Simulation summary

Q: What does r2SCAN give for tetragonal La2CoO4 (I4/mmm, #139)?
A: The elongation of the equilibrium shape is 1.33, the flatness of the equilibrium shape is 1, the mean surface energy of the equilibrium shape is 0.95 J/m² and the formation energy of a 5 nm particle is -2.831 eV per atom.

Task: estimate the r²SCAN+rVV10 result for Rb3Cu8Se6 (C2/m, #12).
Answer: elongation of the equilibrium shape 1, flatness of the equilibrium shape 1.238, share of the equilibrium shape on its main form of face 22 %, mean surface energy of the equilibrium shape 0.44 J/m², formation energy of a 5 nm particle -0.481 eV per atom and sphericity of the equilibrium shape 0.92

Task: estimate the r2SCAN result for ordered Ga1.5Al0.5O3 (R-3, #148).
Answer: elongation of the equilibrium shape 1, flatness of the equilibrium shape 1.39, mean surface energy of the equilibrium shape 1.48 J/m² and formation energy of a 5 nm particle -2.256 eV per atom

Q: What does r²SCAN+rVV10 give for GdBiTe3 (R3m)?
A: The elongation of the equilibrium shape is 1.

Task: estimate the r²SCAN+rVV10 result for Ca5Ge3 (I4/mcm).
Answer: elongation of the equilibrium shape 1, flatness of the equilibrium shape 1.03, share of the equilibrium shape on its main form of face 35 %, mean surface energy of the equilibrium shape 0.912 J/m², formation energy of a 5 nm particle -0.547 eV per atom and sphericity of the equilibrium shape 0.95

Task: estimate the r2SCAN result for La2Mn3ZnGe4 (P-4m2, #115).
Answer: elongation of the equilibrium shape 1, flatness of the equilibrium shape 1.37, share of the equilibrium shape on its main form of face 75 %, mean surface energy of the equilibrium shape 1.005 J/m², formation energy of a 5 nm particle -0.459 eV per atom and sphericity of the equilibrium shape 0.88

Task: estimate the r2SCAN result for TaTc (Pm-3m, #221).
Answer: elongation of the equilibrium shape 1, flatness of the equilibrium shape 1, share of the equilibrium shape on its main form of face 46.1 %, mean surface energy of the equilibrium shape 3.33 J/m², formation energy of a 5 nm particle -0.170 eV per atom and sphericity of the equilibrium shape 0.97

Task: estimate the r2SCAN result for ScMoO4 (Pbcn, #60).
Answer: elongation of the equilibrium shape 1.19, flatness of the equilibrium shape 1.09, share of the equilibrium shape on its main form of face 49 %, mean surface energy of the equilibrium shape 1.019 J/m², formation energy of a 5 nm particle -2.713 eV per atom and sphericity of the equilibrium shape 0.93

Q: What does r2SCAN give for LuThNi10 (Pmmm, #47)?
A: The elongation of the equilibrium shape is 1.05, the flatness of the equilibrium shape is 1, the mean surface energy of the equilibrium shape is 2.133 J/m², the formation energy of a 5 nm particle is -0.109 eV per atom and the sphericity of the equilibrium shape is 0.97.

Task: estimate the r²SCAN+rVV10 result for Sr3Bi2O (Cmcm, #63).
Answer: elongation of the equilibrium shape 1.02, flatness of the equilibrium shape 1.185, share of the equilibrium shape on its main form of face 21 %, mean surface energy of the equilibrium shape 0.67 J/m², formation energy of a 5 nm particle -1.502 eV per atom and sphericity of the equilibrium shape 0.95

Task: estimate the r2SCAN result for epsilon-Hf3N2.
Answer: elongation of the equilibrium shape 1.12, flatness of the equilibrium shape 1, share of the equilibrium shape on its main form of face 91 %, mean surface energy of the equilibrium shape 1.871 J/m², formation energy of a 5 nm particle -1.376 eV per atom and sphericity of the equilibrium shape 0.84

Task: estimate the r2SCAN result for A15 Nb3Rh.
Answer: elongation of the equilibrium shape 1, flatness of the equilibrium shape 1, mean surface energy of the equilibrium shape 2.661 J/m², formation energy of a 5 nm particle 0.030 eV per atom and sphericity of the equilibrium shape 0.98

Task: estimate the r²SCAN+rVV10 result for Sc5SiS4 (I4/m, #87).
Answer: elongation of the equilibrium shape 1, flatness of the equilibrium shape 1.008, mean surface energy of the equilibrium shape 0.89 J/m², formation energy of a 5 nm particle -1.764 eV per atom and sphericity of the equilibrium shape 0.82

Task: estimate the r²SCAN+rVV10 result for defect chalcopyrite manganese thiogallate.
Answer: elongation of the equilibrium shape 1.1, flatness of the equilibrium shape 1, share of the equilibrium shape on its main form of face 37 %, mean surface energy of the equilibrium shape 0.78 J/m², formation energy of a 5 nm particle -0.786 eV per atom and sphericity of the equilibrium shape 0.96

Q: What does r²SCAN+rVV10 give for Li2Ag5Cd5 (C2/m, #12)?
A: The elongation of the equilibrium shape is 1.01, the flatness of the equilibrium shape is 1, the mean surface energy of the equilibrium shape is 0.991 J/m², the formation energy of a 5 nm particle is 0.013 eV per atom and the sphericity of the equilibrium shape is 0.95.

Q: What does r²SCAN+rVV10 give for Sc4SeS4 (C2/m, #12)?
A: The elongation of the equilibrium shape is 1.05, the flatness of the equilibrium shape is 1.04, the share of the equilibrium shape on its main form of face is 62 %, the mean surface energy of the equilibrium shape is 0.707 J/m², the formation energy of a 5 nm particle is -2.023 eV per atom and the sphericity of the equilibrium shape is 0.83.

Q: What does r2SCAN give for LaB2O4Cl (P-1)?
A: The elongation of the equilibrium shape is 1.26, the flatness of the equilibrium shape is 2.03, the share of the equilibrium shape on its main form of face is 50 %, the mean surface energy of the equilibrium shape is 0.48 J/m², the formation energy of a 5 nm particle is -2.898 eV per atom and the sphericity of the equilibrium shape is 0.794.

Q: What does r²SCAN+rVV10 give for Li2SrSnTe4 (I-42m, #121)?
A: The elongation of the equilibrium shape is 1.21, the flatness of the equilibrium shape is 1, the share of the equilibrium shape on its main form of face is 33 %, the mean surface energy of the equilibrium shape is 0.424 J/m², the formation energy of a 5 nm particle is -0.898 eV per atom and the sphericity of the equilibrium shape is 0.94.

Task: estimate the r2SCAN result for ZrTe (P-6m2) (remark: with most of the surface rearranged).
Answer: elongation of the equilibrium shape 1.44, flatness of the equilibrium shape 1, share of the equilibrium shape on its main form of face 69 %, mean surface energy of the equilibrium shape 1.01 J/m², formation energy of a 5 nm particle -0.847 eV per atom and sphericity of the equilibrium shape 0.95

Task: estimate the r2SCAN result for ordered Ge0.5Si0.5O2 (I-4, #82).
Answer: elongation of the equilibrium shape 1.34, flatness of the equilibrium shape 1, mean surface energy of the equilibrium shape 1.35 J/m² and formation energy of a 5 nm particle -2.201 eV per atom

Task: estimate the r2SCAN result for LaNb8O14 (Pbam, #55).
Answer: elongation of the equilibrium shape 1.01, flatness of the equilibrium shape 1.073, share of the equilibrium shape on its main form of face 34 %, mean surface energy of the equilibrium shape 1.51 J/m², formation energy of a 5 nm particle -2.634 eV per atom and sphericity of the equilibrium shape 0.94

Q: What does r2SCAN give for HfZr5N6 (C2/m, #12)?
A: The elongation of the equilibrium shape is 1, the flatness of the equilibrium shape is 1, the mean surface energy of the equilibrium shape is 1.584 J/m², the formation energy of a 5 nm particle is -1.765 eV per atom and the sphericity of the equilibrium shape is 0.81.

Q: What does r2SCAN give for La2YO3 (P-3m1, #164)?
A: The elongation of the equilibrium shape is 1, the flatness of the equilibrium shape is 1.05, the share of the equilibrium shape on its main form of face is 57 %, the mean surface energy of the equilibrium shape is 0.976 J/m², the formation energy of a 5 nm particle is -2.955 eV per atom and the sphericity of the equilibrium shape is 0.92.

Task: estimate the r2SCAN result for ZrTaN2 (P4/mmm, #123).
Answer: elongation of the equilibrium shape 1.11, flatness of the equilibrium shape 1, share of the equilibrium shape on its main form of face 59 %, mean surface energy of the equilibrium shape 1.48 J/m², formation energy of a 5 nm particle -1.291 eV per atom and sphericity of the equilibrium shape 0.86

Task: estimate the r2SCAN result for LaNi4Cu (P-6m2, #187).
Answer: elongation of the equilibrium shape 1.18, flatness of the equilibrium shape 1, share of the equilibrium shape on its main form of face 33 %, mean surface energy of the equilibrium shape 1.768 J/m², formation energy of a 5 nm particle -0.029 eV per atom and sphericity of the equilibrium shape 0.97

Task: estimate the r2SCAN result for Sc5GaS4 (I4/m, #87).
Answer: elongation of the equilibrium shape 1, flatness of the equilibrium shape 1.01, mean surface energy of the equilibrium shape 0.734 J/m², formation energy of a 5 nm particle -1.703 eV per atom and sphericity of the equilibrium shape 0.82

Q: What does r2SCAN give for ScHf2N3 (P-3m1, #164)?
A: The elongation of the equilibrium shape is 1, the flatness of the equilibrium shape is 1.01, the share of the equilibrium shape on its main form of face is 98 %, the mean surface energy of the equilibrium shape is 1.651 J/m², the formation energy of a 5 nm particle is -1.859 eV per atom and the sphericity of the equilibrium shape is 0.81.

Task: estimate the r2SCAN result for Fe3Co4 (I4/mmm, #139).
Answer: elongation of the equilibrium shape 1, flatness of the equilibrium shape 1, share of the equilibrium shape on its main form of face 32 %, mean surface energy of the equilibrium shape 2.79 J/m², formation energy of a 5 nm particle 0.059 eV per atom and sphericity of the equilibrium shape 0.95

Q: What does r²SCAN+rVV10 give for La2SI2 (R-3m)?
A: The elongation of the equilibrium shape is 1, the flatness of the equilibrium shape is 4.895, the share of the equilibrium shape on its main form of face is 69 %, the mean surface energy of the equilibrium shape is 0.25 J/m² and the formation energy of a 5 nm particle is -1.918 eV per atom.

Q: What does r2SCAN give for Sc3Ir (Pnma, #62)?
A: The elongation of the equilibrium shape is 1.04, the flatness of the equilibrium shape is 1.011, the share of the equilibrium shape on its main form of face is 19 %, the mean surface energy of the equilibrium shape is 1.42 J/m², the formation energy of a 5 nm particle is -0.429 eV per atom and the sphericity of the equilibrium shape is 0.97.

Q: What does r2SCAN give for Sc3Hf4N8 (C2/m)?
A: The elongation of the equilibrium shape is 1.04, the flatness of the equilibrium shape is 1.01, the mean surface energy of the equilibrium shape is 1.39 J/m², the formation energy of a 5 nm particle is -1.803 eV per atom and the sphericity of the equilibrium shape is 0.81.

Task: estimate the r²SCAN+rVV10 result for AgIn2PSe2 (I-4m2).
Answer: elongation of the equilibrium shape 1, flatness of the equilibrium shape 1.88, share of the equilibrium shape on its main form of face 36 %, mean surface energy of the equilibrium shape 0.51 J/m², formation energy of a 5 nm particle -0.323 eV per atom and sphericity of the equilibrium shape 0.86